Simulation summary

[G0W0 from r2SCAN] Ta2VMn3 (P-3m1): τe at 2 eV (G₀W₀) = 10.6 fs, electron IMFP at 2 eV (G0W0) = 2.4 nm, electron IMFP at 5 eV (G0W0) = 0.8 nm, τh at 2 eV (G₀W₀) = 8.1 fs, inelastic scattering length of holes at 2 eV in the G0W0 approximation = 2.1 nm
[r²SCAN] SmLu3Al2O9 (P21/c): elastic shear modulus = 73 GPa, modulus of elasticity in tension = 188 GPa
[r²SCAN] MgZnS2 (P-4m2): calculated smallest valence-to-conduction band separation at the same k-point = 3.23 eV
[r2SCAN+U] LuCuO3 (Ama2): mass density = 8.22 g/cm³, E_compound − E_competing phases = 51 meV per atom
[r²SCAN] Ba2SrOs3Ir3B6 (F222), (113)-oriented surface: specific surface energy = 1.22 J/m^2
[r²SCAN] DyCuCd (P-62m): elastic shear modulus = 32 GPa, modulus of elasticity in tension = 85 GPa
[HSE06] Cu3VSeS3 (Pmn21): calculated smallest valence-to-conduction band separation at the same k-point = 1.28 eV, calculated fundamental gap including spin–orbit effects = 0.94 eV
[Meep, on r2SCAN] AuSi2 (Pbca): wire-grid PER at 365 nm = 38.8 dB, transmission of the wire grid at 365 nm = 68 %
[r²SCAN] tetragonal Mn2B (I4/mcm): net spin moment = 0.02 μB per atom
[G0W0 from r2SCAN] Mg2InN (P63/mmc): τe at 2 eV (G₀W₀) = 6.2 fs, electron IMFP at 2 eV (G0W0) = 8.4 nm, electron IMFP at 5 eV (G0W0) = 1.8 nm, τh at 2 eV (G₀W₀) = 6.0 fs, inelastic scattering length of holes at 2 eV in the G0W0 approximation = 2.6 nm
[r²SCAN] Rh3AlBi2 (P-62m), (20-21)-oriented surface: specific surface energy = 0.84 J/m^2
[r²SCAN] ZnGaGeN3 (C2221), (110) surface: specific surface energy = 2.25 J/m^2
[r²SCAN] Cs2Hf2Ge3Ta2O16 (Cmm2), (110)-oriented surface: specific surface energy = 1.02 J/m^2
[r²SCAN] Mg6Ga2N (P4/mmm): formation energy = -0.32 eV per atom
[DD-r2SCANH with spin-orbit coupling] InGa3N4 (Cm): difference between the lowest direct and fundamental band gaps (E_dir − Eg) in DD-r2SCANH = 0.00 eV
[r2SCAN+rVV10] KAlTaN3 (Cc): formation energy = -1.23 eV per atom
[Boltzmann equation in the hybrid HSE06] LiGeAsO5 (C2/m), temperature: 300: HSE06-BTE ⟨κl⟩ at room temperature = 3.27 W/mK, HSE06 lattice thermal conductivity along the least conductive direction at room temperature = 0.81 W/mK, HSE06 anisotropy ratio (max/min) of the lattice thermal conductivity at room temperature = 6.1, average frequency-normalised phonon broadening at room temperature at the HSE06 level = 6.4 %, fractional contribution of the wave-like channel to κph at room temperature (BTE, HSE06 force constants) = 17.72 %
[r²SCAN] Co4Ni8Ga (C2/m): mass density = 9.20 g/cm³, E_compound − E_competing phases = 38 meV per atom, cohesive energy (E_coh) = 4.60 eV per atom, electronic density of states at the Fermi level N(EF) = 0.77 per eV per atom
[r²SCAN] TiMoB4 (P6/mmm): net spin moment = 0.00 μB per atom
[r2SCAN+U] CsTlTi4V6O24 (R-3): formation energy = -2.63 eV per atom
[PBEsol] NiZnAl4 (R-3m): compression modulus = 96 GPa
[r²SCAN] La2NiIr3 (R-3m): elastic shear modulus = 55 GPa, modulus of elasticity in tension = 149 GPa
[r2SCAN+U] NiPtO2 (I4122): net spin moment = 0.00 μB per atom
[r²SCAN] rock-salt TiC (Fm-3m): formation energy = -0.98 eV per atom [experimental value: formation enthalpy -184.1 kJ/mol (298.15 K, oxygen bomb calorimetry)]